DFT-PBEsol gives a (10-10) slab of Ag6La2Ca in P6/mmm, No. 191 (7.1 Å thick) (remark: doubtful) a N(E) within ~0.2 eV of E_F of 0.917 states/eV per atom.
r²SCAN+SOC predicts that GaZn3Ca2Ge4 in C222, No. 21 has a N(E) within ~0.4 eV of E_F of 0.198 states/eV per atom.
DFT-r2SCAN predicts that a barium-on-potassium substitution (10-fold site) in PdK3H5 in P4/mbm, No. 127 (1 out of 12) has a substitution energy of -0.15 eV.
DFT-HSE06 gives FeMoV6 in Pm-3, No. 200 a N(E) within ~0.4 eV of E_F of 0.792 states/eV per atom.
DFT-r2SCAN gives a (010) slab of Cu3Co3Ta2 in Cm, No. 8 (3.6 Å thick) (remark: doubtful: it includes the strain energy of another functional's geometry) a surface energy per unit area of 2.22 J m-2.
DFT-PBEsol predicts that ScLiK2Cl6 in I4/m, No. 87 has a bulk modulus of 26 GPa.
DFT-PBEsol gives ZrTi2NbN4 in P4mm a N(E) within ~0.4 eV of E_F of 0.421 states/eV per atom.
HSE06+D3(BJ) predicts that neutral carbon on the nitrogen site in HgC4N2H4Br2 in C2/m, No. 12 (simulation box of 26 atoms) has a calculated largest eigenvalue gap in the neighborhood of the Fermi level of 1.751 eV, a calculated gap between the highest occupied and lowest unoccupied levels of 1.307 eV, a M_tot per cell of 1 μ_B and a largest on-site spin moment of 0.317 μ_B.
WC gives CaC2-type YC2 a N(E) within ~0.4 eV of E_F of 0.256 states/eV per atom.
DFT-r2SCAN gives a (11-20) slab of PdAs2O6 in P-31m, No. 162 (9.8 Å thick) (remark: doubtful: the cells may differ in a second way, such as a distortion that only some of them made, so their differences needn't come from the stated change) a calculated E_g of 0.44 eV.
DFT-r2SCAN gives a (100) slab of Au2Ca2Ba in I4/mmm, No. 139 (4.8 Å thick) a work function φ of 2.30 eV.
DFT-r2SCAN gives a cobalt-on-copper substitution in SnCdCu2SeTe3 in Cm, No. 8 (1 out of 8) a cell length a of 8.685 Å, a unit-cell parameter b of 8.735 Å, a c lattice constant of 7.438 Å, an avg. dopant–NN distance (4 neighbors) of 2.548 Å and a ΔV_atom/V_atom of 0.073 %.
DFT-r2SCAN gives a neutral Mg interstitial in BaMg11Zn in C2/m (52-atom cell, from the pure elements) a formation enthalpy of 1.15 eV.
DFT-HSE06 gives a (110) film of La3RhAu (about 12 Å thick (on the ordered crystal's own axes), with Lu for the outermost La) a calculated E_g of 0.00 eV.
PET-MAD-S 1.6 (machine-learned potential) predicts that neutral scandium on the magnesium site (site 1 of 2) in Pt12ScMg3 in P4/mmm, No. 123 (pure-element reservoirs, 32-atom supercell) has a formation enthalpy of -2.14 eV.
DFT-PBEsol gives the (100) surface of Rb2CrCl4 in I4/mmm (7.4 Å film) a surface energy per unit area of 0.23 J m-2.
DFT-r2SCAN predicts that a (001) slab of PuSb in Fm-3m, No. 225 (12.3 Å thick) (remark: doubtful: the cell isn't fully relaxed) has a surface energy per unit area of 0.54 J m-2.
SG4 predicts that a neutral silicon vacancy defect in a sheet of SiAsS (pure-element reservoirs, 36-atom supercell) has a formation enthalpy of 3.64 eV.
SevenNet-l3i5 (machine-learned potential) predicts that a neutral Li interstitial in TiCo2Se3 in P21/m (24-atom cell, from the pure elements) (remark: doubtful: it includes the strain energy of another functional's geometry) has a formation enthalpy of -1.35 eV.
SevenNet-l3i5 (machine-learned potential) gives ZnCuO2 in P4/mmm a Debye temperature from elastic constants of 437.7 K.
DFT-PBEsol predicts that a neutral selenium vacancy defect in HgIn4SeTe2 in P2/m, No. 10 (simulation box of 32 atoms) has a N(E) within ~0.4 eV of E_F of 0.368 states/eV per atom.
DFT-HSE06 gives a neutral nitrogen vacancy defect (next to 4 Hf and 2 Nb) in Nb2Hf2CN3 in P4/mmm, No. 123 (simulation box of 32 atoms) a N(E) within ~0.4 eV of E_F of 0.316 states/eV per atom.
DFT-r2SCAN gives HfGeN2O in Cc, No. 9 a calculated E_g of 3.90 eV.
DFT-r2SCAN predicts that a tungsten-on-indium substitution in D022 InPd3 (1 out of 8) has a N(E) within ~0.4 eV of E_F of 0.459 states/eV per atom.